Calculations on an O vacancy near the o-Hf0.5Zr0.5O2(100)/a-SiO2 interface (0.6 Å into the amorphous SiO2 from interface 1, total charge 0, reaction: among the atoms of the O vacancy + H2, a step that breaks Zr-H, Hf-H and Si-H and forms Zr-H, Hf-H and Si-H) with RPBE (remark: one path at one site in one model; a more direct path may be much lower; not checked against measurements) yield an E_TS − E_IS of 1.29 eV and a backward barrier of 1.29 eV.
With r2SCAN, we obtain for vacant O site near the boundary between non-crystalline Al2O3 and non-crystalline InGaZnO4 (2.0 Å into the amorphous Al2O3 from interface 2, total charge +2, reaction: H in the O vacancy + H on a nearby anion → the vacancy + H2) (remark: one path at one site in one model; may include a change elsewhere in the stack; an end point may not be fully relaxed; the reactants have a lower arrangement; not checked against measurements) an E_TS − E_IS of 0.21 eV and a reaction energy of -0.54 eV.
With r2SCAN+rVV10, we obtain for a Si dangling bond (backed by two Si and one Ge, a centre of the Pb family) near the interface of SiO2 on Si0.75Ge0.25(001) strained to Si (0.9 Å into the Si0.75Ge0.25 from interface 1, total charge 0, reaction: Si• + HF → Si-F + H) (remark: one path at one site in one model; the released atom ends up bonded, not free; not checked against measurements) an E_TS − E_IS of 1.44 eV.
Calculations on a near-interface O vacancy in a-Al2O3/β-Ga2O3(-201) (0.7 Å into the amorphous Al2O3 from interface 2, total charge +1, reaction: H in the O vacancy → the vacancy + H on a nearby anion) with r2SCAN (remark: one path at one site in one model; not checked against measurements) yield an E_TS − E_IS of 2.45 eV.
Calculations on normal Hf-O bond near the interface of a-HfO2 on a-SiO2 (2.1 Å into the amorphous HfO2 from interface 1, total charge 0, reaction: Hf-O + H2 → Hf-H + H-O) with r2SCAN (remark: one path at one site in one model; not checked against measurements) yield an E_TS − E_IS of 1.93 eV, a backward barrier of 0.28 eV and a reaction energy of 1.65 eV.
Calculations on a threefold-coordinated Si atom (O_3≡Si•) near the interface of SiO2 on Si(001) (model 3) (3.6 Å into the amorphous SiO2 from interface 2, total charge 0, reaction: Si-H + H′2 → Si-H′ + HH′) with RPBE (remark: one path at one site in one model; the same calculation in HSE06 missed its lab check) yield an E_TS − E_IS of 2.19 eV, a backward barrier of 2.70 eV and a reaction energy of -0.51 eV.
With RPBE, we obtain for vacant O site near the boundary between non-crystalline Al2O3 and non-crystalline InGa3Zn2O8 (2.6 Å into the amorphous InGa3Zn2O8 from interface 1, total charge 0, reaction: the O vacancy + H2 → 2 H on its cations) (remark: one path at one site in one model; not checked against measurements) an E_TS − E_IS of 1.13 eV, a backward barrier of 0.94 eV and a reaction energy of 0.19 eV.
With HSE06, we obtain for a near-interface Si dangling-bond defect backed by one N and two C at nitrided SiO2 on 4H-SiC(11-20) (0.6 Å into the 4H-SiC from interface 1, total charge 0, reaction: Si• + HF → Si-F + H) (remark: one path at one site in one model; not checked against measurements) an E_TS − E_IS of 0.84 eV.
With RPBE, we obtain for a Si dangling bond (backed by two Ge and one O) near the interface of HfO2/SiO2 on Si0.75Ge0.25(001) strained to Si (0.4 Å into the Si0.75Ge0.25 from interface 4, the lower (001) face of Si0.75Ge0.25 against SiO2, total charge 0, reaction: Si-H → H in one of that atom's back bonds) (remark: one path at one site in one model; the same calculation in HSE06 missed its lab check) an E_TS − E_IS of 1.67 eV, a backward barrier of 0.08 eV and a reaction energy of 1.60 eV.
With RPBE, we obtain for a dangling bond on an N atom bonded to two Si, near Si3N4/polar-GaN interfaces (3.3 Å into the amorphous Si3N4 from interface 2, the N face, (000-1), of GaN against Si3N4, total charge 0, reaction: N• + H2 → N-H + H) (remark: one path at one site in one model; the released atom ends up bonded, not free; more than one step, with one saddle converged; not checked against measurements) an E_TS − E_IS of 0.26 eV.
With r2SCAN, we obtain for vacant O site near the boundary between non-crystalline HfO2 and non-crystalline InGa3Zn2O8 (1.0 Å into the amorphous HfO2 from interface 1, total charge 0, reaction: the O vacancy + H2 → 2 H on its cations) (remark: one path at one site in one model; the H2 is bound to the site; the reactants have a lower arrangement; not checked against measurements) an E_TS − E_IS of 0.05 eV and a reaction energy of -1.50 eV.
Calculations on vacant O site near the boundary between non-crystalline SiO2 and non-crystalline InGaZnO4 (5.9 Å into the amorphous SiO2 from interface 2, total charge 0, reaction: Si-Si + H2O → Si-OH + H-Si) with r2SCAN+rVV10 (remark: one path at one site in one model; not checked against measurements) yield an E_TS − E_IS of 1.86 eV, a backward barrier of 1.86 eV and a reaction energy of 0.00 eV.
Calculations on an O vacancy near the interface of SiO2 on the polar faces of GaN (1.2 Å into the amorphous SiO2 from interface 1, the Ga face, (0001), of GaN against SiO2, total charge +1, reaction: H in the O vacancy → the vacancy + H on a nearby anion) with HSE06 (remark: one path at one site in one model; not checked against measurements) yield an E_TS − E_IS of 2.45 eV.
With RPBE, we obtain for an N dangling bond bonded to two Si, close to the interface of Si3N4 on (001) Si (3.3 Å into the amorphous Si3N4 from interface 1, total charge 0, reaction: N-H + H′2 → N-H′ + HH′) (remark: one path at one site in one model; not checked against measurements) an E_TS − E_IS of 2.81 eV, a backward barrier of 3.09 eV and a reaction energy of -0.28 eV.
With HISS, we obtain for an O vacancy near the interface of Si4O5N2 on Si(001) (4.7 Å into the amorphous Si4O5N2 from interface 1, total charge 0, reaction: among the atoms of Si-Si + a free H atom, a step that forms Si-H) (remark: one path at one site in one model; a more direct path may be much lower; the start was held apart, and is no minimum; a doubtful saddle; no saddle lies above both ends; not checked against measurements) an E_TS − E_IS of 0.00 eV.
With LC-ωPBE, we obtain for an N dangling bond (backed by two Si and one Al) near the interface of Si3N4 on the polar faces of Al0.25Ga0.75N (1.2 Å into the amorphous Si3N4 from interface 1, the metal face, (0001), of Al0.25Ga0.75N against Si3N4, total charge 0, reaction: N• + H2 → N-H + H) (remark: one path at one site in one model; the released atom ends up bonded, not free; an end point may not be fully relaxed; the start is hardly a minimum; more than one step, with one saddle converged; no saddle lies above both ends; not checked against measurements) an E_TS − E_IS of 0.00 eV.
Calculations on an As dangling bond (backed by one Al, one Ga and one In) near the interface of Al2O3 on As-terminated In0.5Ga0.5As(001) (1.0 Å into the In0.5Ga0.5As from interface 2, the lower As-terminated (001) face of In0.5Ga0.5As against Al2O3, total charge 0, reaction: As• + H2 → As-H + H) with RPBE (remark: one path at one site in one model; the released atom ends up bonded, not free; no saddle lies above both ends; not checked against measurements) yield an E_TS − E_IS of 0.83 eV.
Calculations on a threefold-coordinated Ga with a dangling bond, bonded to two Sb and one O, near the interface of Al2O3 on the Ga-terminated GaSb(001) surface (0.2 Å into the GaSb from interface 1, the upper cation-terminated (001) face of GaSb against Al2O3, total charge 0, reaction: Ga• + H2 → Ga-H + H) with HSE06 (remark: one path at one site in one model; the released atom ends up bonded, not free; not checked against measurements) yield an E_TS − E_IS of 1.34 eV.
Calculations on vacant O site near the boundary between non-crystalline ZrO2 and non-crystalline SiO2 (1.2 Å into the amorphous ZrO2 from interface 1, total charge 0, reaction: the O vacancy + H2 → 2 H on its cations) with HSE06 (remark: one path at one site in one model; the bonds that change differ from those named; the H2 is bound to the site; may include a change elsewhere in the stack; not checked against measurements) yield an E_TS − E_IS of 0.12 eV, a backward barrier of 1.62 eV and a reaction energy of -1.50 eV.
Calculations on a regular O atom near the interface of amorphous HfO2 on amorphous In3GaZn2O8 (6.6 Å into the amorphous In3GaZn2O8 from interface 2, total charge +1, reaction: O-H → H on another O, sought towards the channel's middle) with HISS (remark: one path at one site in one model; may include a change elsewhere in the stack; not checked against measurements) yield an E_TS − E_IS of 1.54 eV, a backward barrier of 1.63 eV and a reaction energy of -0.09 eV.
Calculations on an undercoordinated Si atom with three Si neighbours near the interface of a HfO2/SiO2 stack on Si(001) (0.6 Å into the Si from interface 4, the lower (001) face of Si against SiO2, total charge 0, reaction: Si• + H2O → Si-OH + H) with LC-ωPBE (remark: one path at one site in one model; the released atom ends up bonded, not free; not checked against measurements) yield an E_TS − E_IS of 1.40 eV, a backward barrier of 1.07 eV and a reaction energy of 0.33 eV.
With r2SCAN, we obtain for a normal As-As bond close to the interface between Al2O3 and the As-terminated GaAs(001) surface (1.0 Å into the GaAs from interface 1, the upper As-terminated (001) face of GaAs against Al2O3, total charge 0, reaction: As-As + H2O → As-OH + H-As) (remark: one path at one site in one model; an end point may not be fully relaxed; more than one step, with one saddle converged; not checked against measurements) an E_TS − E_IS of 1.64 eV and a backward barrier of 0.38 eV.
Calculations on a vacant S site near the amorphous SiO2/monolayer MoS2 interface (1.5 Å into the monolayer MoS2 from interface 1, total charge +1, reaction: H in the S vacancy → the vacancy + H on a nearby anion) with r2SCAN+rVV10 (remark: one path at one site in one model; may include a change elsewhere in the stack; not checked against measurements) yield an E_TS − E_IS of 1.66 eV, a backward barrier of 1.20 eV and a reaction energy of 0.46 eV.
With HISS, we obtain for an N dangling bond bonded to two Si, close to the interface of Si2N2O on (001) Si (0.9 Å into the amorphous Si2N2O from interface 1, total charge 0, reaction: N-H → bare N + H in a nearby bond) (remark: one path at one site in one model; the bonds that change differ from those named; not checked against measurements) an E_TS − E_IS of 2.85 eV.
With HSE06, we obtain for normal Hf-O bond near the interface of a-HfO2 on a-In2O3 (2.0 Å into the amorphous HfO2 from interface 1, total charge 0, reaction: Hf-O + H2O → Hf-OH + H-O) (remark: one path at one site in one model; the bonds that change differ from those named; may include a change elsewhere in the stack; not checked against measurements) an E_TS − E_IS of 1.40 eV, a backward barrier of 1.38 eV and a reaction energy of 0.02 eV.
With HSE06, we obtain for vacant O site near the boundary between non-crystalline Al2O3 and non-crystalline In3GaZn2O8 (2.6 Å into the amorphous In3GaZn2O8 from interface 1, total charge 0, reaction: the O vacancy + H2 → 2 H on its cations) (remark: one path at one site in one model; the reactants have a lower arrangement; not checked against measurements) an E_TS − E_IS of 0.16 eV and a reaction energy of -0.83 eV.